Computed values

Task: estimate the DFT (PBE) result for YHF (F-43m, No. 216).
Answer: mass per unit volume 4.536 g/cm³, mean nearest-neighbor separation 2.348 Å, a-axis length 5.423 Å and average of the 8 shortest interatomic distances from the Y site 2.348 Å

Q: What does DFT (PBE) give for CaCuSi (P-62m, No. 189)?
A: The mass per unit volume is 3.905 g/cm³, the mean nearest-neighbor separation is 2.737 Å, the a-axis length is 6.695 Å, the length of lattice vector c is 4.329 Å and the average of the 15 shortest interatomic distances from the Ca site is 3.193 Å.